Calculated properties

## Au₃AgCaP₂ (Amm2)
DFT-r2SCAN results
formation enthalpy: -0.36 eV per atom